We ran PET-OMat-S (machine-learned potential) on cubic PdAuZrMg [F-43m] and found that its polycrystalline longitudinal elastic wave velocity v_l is 3.974 km s⁻¹, its transverse sound velocity v_t of the polycrystalline aggregate is 1.633 km s⁻¹ and its Debye temperature derived from elastic moduli is 208.5 K.
When orthorhombic Sr3BaH4As4 [Imm2] is calculated with PBEsol (remark: doubtful), the average high-frequency dielectric constant is 6.989 and the orientationally averaged refractive index in the long-wavelength limit is 2.644.
When tetragonal ZnIr2V [P4/mmm] (biaxial ε_∥ = +1%, (001) plane) is calculated with HSE06, the DOS near E_F (about ±0.2 eV) is 0.457 states/eV per atom, the mean Fermi velocity ⟨v_F⟩ is 6.039 10⁵ m/s, the strain energy is 2.732 meV/atom and the average in-plane normal stress (+ tensile, − compressive) is 3.478 GPa.
When monoclinic SnCaNa2STe3 [Cm] (biaxial ε_∥ = +3%, (100) plane) is calculated with HSE06, the theoretical energy gap is 1.72 eV.
We ran SevenNet-0 (machine-learned potential) on B20 PtAl [P213] (+2.25% shear strain between [110] and [001]) and found that its strain energy is 0.798 meV/atom and its shear stress component is 0.768 GPa.
We ran HSE06 on tetragonal ordered GaP0.8Sb0.2 [I-4m2] (same cell size and shape as Ga5As4Sb) and found that its theoretical smallest direct gap is 0.964 eV.
We ran PET-MAD-S 1.6+D3(BJ) (machine-learned potential) on monoclinic BiSbTe5 [Cm] (under uniaxial strain of -3% in the [010] direction) and found that its lowest ω_opt(Γ) (< 0 if imaginary) is 36.93 cm^-1.
When Ti4Cr4C3N [I4mm] is calculated with rSCAN (remark: doubtful: it includes the strain energy of another functional's geometry), the formation energy per atom is -0.75 eV atom⁻¹.
When rhombohedral aluminum monotelluride [R-3m] is calculated with r2SCAN+rVV10, the theoretical smallest direct gap is 1.984 eV.
We ran r2SCAN on hexagonal Al3PdSr3Ge2 [P-62m] (same cell size and shape as Ca3PdAl3Ge2) and found that its mean nearest-neighbor separation is 2.803 Å and its average distance from the Sr site to its 15 nearest neighbors is 3.294 Å.
We ran PBEsol on ZnSiPSb [Cc] (remark: without LO-TO splitting) and found that its highest Γ-point phonon frequency is 458 cm^-1.
When monoclinic ordered InBr0.25Cl0.75 [Cm] is calculated with SevenNet-l3i5 (machine-learned potential), the mean atomic volume is 32.3 Å^3/atom.
We ran HSE06 on tetragonal HfBa2S2Se2 [I4/mmm] ((001) plane strained biaxially by +2.4%, remaining dimensions unchanged) and found that its theoretical energy gap is 1.47 eV.
We ran rVV10 on orthorhombic Sn4Ga2Pd2SrBa [Amm2] (remark: doubtful: it includes the strain energy of another functional's geometry) and found that its formation energy per atom is -0.58 eV atom⁻¹.
When monoclinic BiFeTe [P2_1/c] is calculated with PBEsol, the formation energy per atom is -0.08 eV atom⁻¹.
We ran PBEsol on orthorhombic AgRb2F3 [Immm] and found that its mean atomic volume is 19.1 Å^3/atom.